Simulation summary

| crystal | functional | remark | refractive index at 1550 nm |
|---|---|---|---|
| Ge47Se25S28 glass (at.%) | r²SCAN with HSE06's shift | a learned potential made the glass | 3.032 |
| Ga17Ge10Sb43Se30 glass (at.%) | r²SCAN with HSE06's shift | a learned potential made the glass | 4.672 |
| Ge34Se23S43 glass (at.%) | r²SCAN with HSE06's shift | a learned potential made the glass | 2.197 |
| Sb59Te41 glass (at.%) | r²SCAN with HSE06's shift | a learned potential made the glass | 5.616 |
| amorphous Ge32As29Se39 | r²SCAN with HSE06's shift | a learned potential made the glass | 3.328 |
| amorphous Si30Se40S30 | r²SCAN with HSE06's shift | a learned potential made the glass | 2.034 |
| amorphous Ge17In12Te71 | r²SCAN with HSE06's shift | a learned potential made the glass | 4.373 |
| Ge44As20Te36 glass (at.%) | r²SCAN with HSE06's shift | a learned potential made the glass | 4.519 |
| amorphous Ge31Se57S12 | r²SCAN with HSE06's shift | a learned potential made the glass | 2.370 |
| Ge5Te90Se5 glass (at.%) | r²SCAN with HSE06's shift | a learned potential made the glass | 4.767 |
| As22Sb38Te40 glass (at.%) | r²SCAN with HSE06's shift | a learned potential made the glass | 5.168 |
| In11Te89 glass (at.%) | r²SCAN with HSE06's shift | a learned potential made the glass | 4.635 |